Computed values

r²SCAN run on Ca₃SiO [#74], Ca-site K (K(Ca)) (11-fold site), sublattice concentration 1/18 finished: cell length a = 6.653 angstrom, b = 9.469 angstrom, cell parameter along the c axis = 6.664 angstrom, doped-site bond distance d_avg, averaged over the 2 nearest neighbours = 2.514 angstrom, volume change per atom = 1.216 %
PET-OMat-S (machine-learned potential) run on GaAlTe₃ [#9] finished: incompressibility = 22 GPa
SCAN+rVV10 run on PH₄I [#129], P-site Sb (Sb(P)), sublattice concentration 1/8 (remark: doubtful: it includes the strain energy of another functional's geometry) finished: energy of substitution = 2.14 eV
HSE run on BaPd2P2 [Cmme], Co substituting for Pd (4-fold site), 1 in 12 (remark: doubtful: the cells may differ in a second way, such as a distortion that only some of them made, so their differences needn't come from the stated change) finished: energy of substitution = 0.69 eV
r²SCAN run on Sc5Si3 [P63/mcm], Bi substituting for Sc (15-fold site), 1 in 20 finished: density of states within about 0.4 eV of the Fermi energy = 0.607 states/eV per atom
HSE06+D3 run on HfSSe [#15], 2D slab, 2 layers thick finished: E_vac − E_VBM = 6.46 eV
HSE run on BaYCuSe3 [P21/m] finished: enthalpy of formation = -1.82 eV/atom
PBEsol+DMFT run on FeAlGe [#107], neutral Al-on-Fe antisite (Al(Fe)), 27 atoms/cell finished: largest long-lived d-shell local moment in the paramagnetic state = 0.722 μB, max. instantaneous d moment = 1.779 μB
HSE run on (100) Mg₂LaZn₄ surface [#139], 6.9 Å thick layer finished: calculated VBM–CBM gap = 0.00 eV
EAM (force field) run on TiTaMo₃ [#42] (remark: without LO-TO splitting) finished: highest phonon wavenumber at q = 0 (without LO–TO splitting) = 279 cm^-1
r2SCAN+rVV10+SOC run on InSbTe₃ [#62], 2D slab, 2 layers thick finished: harmonic mean of the directional hole effective masses = 0.317 m_0
HSEsol run on Ba₄AuAg₂ [#12] finished: density of states within about 0.2 eV of the Fermi energy = 0.628 states/eV per atom